Simulation summary

At the LDA against the same mixture relaxed again level, TiRu3Be8 (P3m1) (compare: mixture) shows a LDA decomposition energy (compound minus competing-phase mixture) of 31 meV/atom.

According to LDA against the same mixture relaxed again, ScBC (No. 63) (compare: mixture) has a LDA decomposition energy (compound minus competing-phase mixture) of 131 meV/atom.

According to LDA against the same mixture relaxed again, Ca4Al2Si2O11 (C2) (compare: mixture) has a LDA decomposition energy (compound minus competing-phase mixture) of -6 meV/atom.

At the LDA against the same mixture relaxed again level, ZrTi5N6 (C2/m) (compare: mixture) shows a LDA decomposition energy (compound minus competing-phase mixture) of 39 meV/atom.